First-principles data

compound	symmetry	case	functional	remark	result
Te–Tl pair (neutral atoms, isolated)	-	lowest state identified, atoms colliding head-on, vs. initial relative kinetic energy	scalar-relativistic CCSD(T)	not checked against measurements; lacks spin-orbit coupling, which matters here	distance of closest approach (at 1 eV) 2.093 Å; distance of closest approach (at 3 eV) 1.996 Å; distance of closest approach (at 10 eV) 1.807 Å; distance of closest approach (at 30 eV) 1.574 Å; distance of closest approach (at 100 eV) 1.294 Å
amorphous Ga-Zn oxide (Ga:Zn = 2:1)	-	Ga atom (bonded to 4 O; 3.34 Å from the defect) at an O vacancy (charge 0; the missing O was bonded to 2 Ga and 1 Zn; nearest metals Ga at 1.5 Å, Ga at 1.7 Å, Zn at 2.2 Å, Ga at 3.2 Å and Ga at 3.3 Å)	LAK on r2SCAN geometries	such values missed their lab check; a learned potential made the glass	quadrupole coupling C_Q of ⁷¹Ga -12.8 MHz
antipolar orthorhombic (Pbca) ZrO2 with Sr on 3.12% of the cation sites and compensating vacancies on 1.56% of the O sites	-	clamped to the polar phase's (111) plane at -2% biaxial strain, in its own lowest orientation, one quasi-random Zr31SrO63 cell	PBEsol	not checked against measurements	shortest edge of the pseudocubic cell 5.002 Å; middle edge of the pseudocubic cell 5.066 Å; longest edge of the pseudocubic cell 5.221 Å
He–La pair (neutral atoms, isolated)	-	lowest state found, E(AB) − E(A) − E(B)	scalar-relativistic ωB97M-V	not checked against measurements	interaction energy (0.35 Å apart) 669.7 eV; interaction energy (0.4 Å apart) 485.5 eV; interaction energy (0.45 Å apart) 363.5 eV; interaction energy (0.5 Å apart) 277.9 eV; interaction energy (0.6 Å apart) 167.6 eV; interaction energy (0.7 Å apart) 103.3 eV
amorphous Al2O3 with 7.2 OH/nm²	-	inhibitor layer of (dimethylamino)dimethyl(octyl)silane (bound by SiMe2(nOct)(NMe2) + H* → SiC10H23* + C2H7N), lateral cell area: 1.11 nm²	ωB97M-V//r2SCAN+rVV10	r2SCAN+rVV10 missed its lab check on layers' densities and losses; one patch of a glass that a learned potential made; the slab has a lower form	saturation coverage (until sites run out or further molecules gain over 0.8 eV less than the first) 2.7 molecules per nm²
amorphous mixed oxide of indium, gallium and zinc in the atomic proportions 2:1:3	-	O atom (bonded to 1 In, 1 Ga and 1 Zn; 3.96 Å from the defect) at interstitial H (charge -1; as a hydroxyl; nearest metals Zn at 2.5 Å, Zn at 2.6 Å, In at 2.7 Å, In at 2.9 Å and Zn at 2.9 Å)	HSE06 on r2SCAN geometries	such values missed their lab check; a learned potential made the glass; it may ionize in a larger cell; metals trap two of the electrons, and in HSE06 such forms are almost never as stable as charge +1	quadrupole coupling C_Q of ¹⁷O 4.96 MHz
Ga(OH)2(H2O)-OSn(OH)3 + HF reaction in water (Ga-O cleavage, cluster model of In, Ga, Zn or Sn oxide, e.g. IGZO, ITO)	-	extra explicit waters: 3, etchant: 1 M, path: new group binds to the metal first	PBE0-D3(BJ)/SMD//B3LYP-D4	this method missed its lab check; the change with temperature is unreliable; the metal has fewer neighbors than in many solids, so may react far more easily than its film; the metal may hold too few waters; ωB97M-V's barriers on metals are below measured ones; forms with a further bridge, which can be much lower, were left out	log10 of the Eyring rate per bond in s⁻¹ (80 °C, 1 mol/L of etchant) 6.2
amorphous HfO2 with 6.7 OH groups/nm²	-	N atom (in C6H18HfN3; bonded to 2 C and Hf; accepting an H bond from O; one of 2 alike) of the adsorbed product of the step O-H* + Hf(NMe2)4 → O-Hf(NMe2)3* + HNMe2, adsorbate coverage of 0.84 per nm²	PBEsol ΔSCF on r2SCAN+rVV10 geometries	not checked against measurements; one small patch, and a learned potential made the glass; the product may have lower forms	core-level N 1s binding-energy shift (relative to N bonded to 2 C and Hf in gaseous Hf(NMe2)4) -0.90 eV
gaseous Rh(PH3)	-	name: (phosphine)rhodium	binary-encounter-Bethe (BEB) theory on Hartree-Fock orbitals with an ωB97M-V threshold	not checked against measurements; Hartree-Fock's electronic state may differ from DFT's	total electron-impact ionization cross section at 8 eV 0.139 Å²; total electron-impact ionization cross section at 10 eV 0.744 Å²; total electron-impact ionization cross section at 12 eV 1.72 Å²; total electron-impact ionization cross section at 15 eV 3.29 Å²; total electron-impact ionization cross section at 20 eV 5.91 Å²; total electron-impact ionization cross section at 30 eV 9.10 Å²
full-Heusler LiRhGa2	-	Fuchs–Sondheimer p = 0, no grain-boundary scattering, averaged over orientations	r2SCAN + a Boltzmann size-effect model	not checked against measurements; its bulk resistivity comes from a calculation that missed its lab check	thin-film resistivity at 295 K (5 nm thick) 24.4 μΩ cm; thin-film resistivity at 295 K (10 nm thick) 20.3 μΩ cm; thin-film resistivity at 295 K (20 nm thick) 18.3 μΩ cm; thin-film resistivity at 295 K (50 nm thick) 17.2 μΩ cm
aqueous [TeOF2(OH)3]⁻	-	octahedral, singlet	B3LYP-D4/C-PCM with no outer waters	-	O-H bond length of the most positive H 0.975 Å; zero-point energy 122.5 kJ/mol; coordination number of Te 6
amorphous Ga2O3	-	O atom (bonded to 3 Ga; 2.91 Å from the defect) at an O vacancy holding one H (charge +1; as H on metal; the missing O was bonded to 3 Ga; nearest metals Ga at 1.7 Å, Ga at 2.0 Å, Ga at 2.0 Å, Ga at 2.9 Å and Ga at 3.1 Å)	r2SCAN	such values missed their lab check; a learned potential made the glass	quadrupole coupling C_Q of ¹⁷O 5.50 MHz; field-gradient asymmetry η 0.65
[Zn(C2H4NO2)2(H2O)2](aq)	-	octahedral, singlet, ligand bound by 2 amine N and 2 carboxyl O; ligand, in any protonation state: glycinate	B3LYP-D4/C-PCM with no outer waters	-	bond length from Zn to the ligand's amine N 2.113 Å; bond length from Zn to the ligand's carboxyl O 2.122 Å; bond length from Zn to water 2.236 Å
TiCl2* -> TiCl* + Cl* on γ-TiAl(110) with Al termination	-	-	rev-vdW-DF2	this method missed its lab check	activation barrier from the adsorbed reactant 0.88 eV
polar Pca2₁ HfO2 with cation-site fractions of 6.25% Y and 6.25% Nb	-	cell relaxed to zero stress, single Hf28Y2Nb2O64 SQS, all units switched together through Pbcm, oxygen penetrating the cation planes	LDA	the same calculation in r2SCAN+rVV10 missed its lab check; real films switch at far lower fields	intrinsic coercive field from the path's steepest slope (forward) 18.3 MV/cm; intrinsic coercive field from the path's steepest slope (backward) 18.2 MV/cm
a Si dangling bond (backed by three O) near the interface of SiO2 on the polar faces of 4H-SiC	-	4.6 Å into the amorphous SiO2 from interface 1, the Si face, (0001), of 4H-SiC against SiO2, total charge 0, reaction: Si-Cl + H2O → Si-OH + HCl	r2SCAN+rVV10	one path at one site in one model; an end point may not be fully relaxed; a higher saddle may be missing; not checked against measurements	forward barrier 1.32 eV
a-In-Ga-Zn-O (In:Ga:Zn = 4:1:1) containing an H_i defect	-	structure 2, 174 atoms per cell	HISS	a learned potential made the glass; not checked against measurements	transition level below conduction band (+1/-1, between each charge's most stable site, counting only the hydride at -1) -0.69 eV; transition level below conduction band (+1/-1, between each charge's most stable site) -0.56 eV
gas-phase dissociative ionization e⁻ + TiMeCl → TiCl⁺ + CH3 + 2 e⁻	-	-	CCSD(T)//ωB97X-D3(BJ)	not checked against measurements	thermochemical threshold energy at 0 K 9.84 eV
reaction Ru(NH2)2(g) + e⁻ → Ru(NH2)(g) + NH2⁻(g)	-	-	CCSD(T)//ωB97X-D3(BJ)	not checked against measurements; a ground state's spin is unsure	thermochemical threshold energy at 0 K 2.51 eV
wurtzite aluminium nitride	P63mc, No. 186	N monovacancy adjacent to an O-on-N substitution, in the energetically most favorable arrangement on its migration route	PBEsol	the pair may not be bound; a rival form or path lies close; not checked against measurements	relaxation volume (charge +2, Fermi level at the valence band top) -0.6 Å³; relaxation volume (charge +2, Fermi level at the conduction band bottom) 12.6 Å³
decomposition of surface-bound CH2CHCHCH2O to surface-bound CH2CHCCH2O and hydrogen adatom on Ru(10-11)	-	-	r2SCAN+rVV10//rev-vdW-DF2	not checked against measurements	reaction energy (each species adsorbed separately) -0.52 eV
reaction Ir(CH2CHCH2)(CO)3* + O* → Ir(CO)3* + CH2CH(CH2)O* on the Ir(111) surface	-	-	harmonic transition-state theory on optB88-vdW//rev-vdW-DF2	the same calculation in rev-vdW-DF2 missed its lab check on barriers; a bond is so stretched that an adsorbate may be little more than its pieces; a ligand is bound by another atom than usual; the saddle is only one stage's, and another may be higher; the barrier may be far too high, as the path may not begin at the reactant's lowest pose; DFT didn't follow the whole path	log10 of the forward rate constant in s⁻¹ (200 °C, per site at unit coverages) -13.8; log10 of the forward rate constant in s⁻¹ (300 °C, per site at unit coverages) -9.2; log10 of the forward rate constant in s⁻¹ (400 °C, per site at unit coverages) -5.9
bare hexagonal La2O3(0001)	-	N atom (in C2H6N; bonded to 2 C, and to 2 La of the surface) of the adsorbed product of the step Hf(NMe2)4 → Hf(NMe2)3* + NMe2*, coverage 0.83 per nm²	PBEsol ΔSCF on r2SCAN+rVV10 geometries	not checked against measurements; the product may have lower forms; a little less sure, as it converged slowly	core-level N 1s binding-energy shift (relative to N bonded to 2 C and Hf in gaseous Hf(NMe2)4) -1.12 eV
amorphous In-Ga mixed oxide with a molar In-to-Ga ratio of 3:1	-	In atom (bonded to 6 O; to 5 O without the defect; 2.82 Å from the defect) at interstitial H (charge -1; as a hydroxyl; nearest metals In at 2.6 Å, In at 2.8 Å, In at 2.8 Å, In at 2.9 Å and Ga at 3.0 Å)	r2SCAN	not checked against measurements; a learned potential made the glass; the structure isn't a minimum in HSE06; it may ionize in a larger cell; metals trap two of the electrons, and in HSE06 such forms are almost never as stable as charge +1; includes a lasting rearrangement of the glass; without the cell's charged background, about 0.2 eV higher per unit of positive charge; with the core hole its sign may differ	initial-state In 1s binding-energy shift (relative to its element's mean in the defect-free film) -0.43 eV; initial-state In 1s binding-energy shift (relative to the same atom without the defect) -0.53 eV
fcc Cu Σ3(111)[1-10] symmetrical tilt grain boundary with Mo solute	-	1 solute atom per 0.66 nm²	PBEsol	the same calculation in r2SCAN missed its lab check	segregation energy from a substitutional site in bulk Cu (negative if bound) (most stable site) -0.02 eV
Cu interstitial defect in hydrogenated amorphous silicon nitride with excess Si (SiN:H, 13 at.% H)	-	E_F halfway between the valence and conduction band edges	DD-PBE0 on r2SCAN geometries	not checked against measurements; the glass is a bond-switching model	most stable charge state 1 e
an O vacancy in amorphous In-Ga-Zn oxide (In:Ga:Zn = 1:4:1)	-	mean over sites	HSE06 (relaxed in HSE06)	a learned potential made the glass; not checked against measurements	lowest single-hop barrier (charge +2, the vacancy moves) 0.75 eV
bixbyite diindium trioxide	-	Al-on-In substitution, 8a site, CN = 6 (O), d_avg = 2.18 Å	DD-RSH-CAM	the carriers may be the host's own; a charge may not be stable; the host's gap may be too wide	transition level above valence band (+2/0) 1.43 eV; transition level below conduction band (+2/0) 2.24 eV
pristine W(110)	-	one impact of a neutral 25 eV Cl atom, normal impact, in-plane distance from the aim point 0.87 Å for outermost-layer W and 0.84 Å for W at depth 2.1 Å, sample at 0 K, depths referenced to the topmost host atom, negative outward	r2SCAN molecular dynamics	one trajectory, not a mean	kinetic energy of the projectile (at 0.7 fs) 26.74 eV; kinetic energy of the projectile (at 5.9 fs) 27.75 eV; kinetic energy of the projectile (at 11 fs) 28.44 eV; kinetic energy of the projectile (at 16.2 fs) 23.66 eV; kinetic energy of the projectile (at 20.7 fs) 10.18 eV; kinetic energy of the projectile (at 24.4 fs) 12.17 eV
clean TiN (100) facet	-	reaction Si(nBu)(OH)3 → Si(nBu)(OH)2* + OH* (Si(nBu)(OH)3 = butyltrihydroxysilane), lateral cell area: 1.16 nm²	rev-vdW-DF2//r2SCAN+rVV10	not checked against measurements	reaction energy (from the separated reactants to the adsorbed products) -1.29 eV
InGaZnO4:Ge (R3m, 25% substitution on the Ga site, [Ge] = 3.1×10²¹ cm⁻³)	-	layered Ga/Zn ordering, periodically repeated neutral impurities, r2SCAN lattice of the pure host crystal, spin-orbit coupling not included	r2SCAN	not checked against measurements	band velocity relative to the undoped band's (corrected for the array's band folding, at the Fermi surface) 1; spectral weight kept by the unfolded band (at the Fermi surface) 93 %; share of the band on Ge (at the Fermi surface) 9.6 %; share of the band on the replaced atom before doping (at the Fermi surface) 4.3 %
Al-substituted polar orthorhombic HfO2 with Al on 6.25% of cation sites and 1.56% of the O sites vacant to compensate it	-	(001) layer biaxially strained by 0%, one Hf30Al2O63 quasirandom cell, no configurational averaging	PBEsol	not checked against measurements	mean static permittivity (at fixed strain) 24.3; static permittivity normal to the film (at fixed strain) 27.5; mean optical permittivity 5.03; static permittivity along the long axis a (at fixed strain) 20.5; static permittivity along b (at fixed strain) 24.9; static permittivity along the polar axis c (at fixed strain) 27.5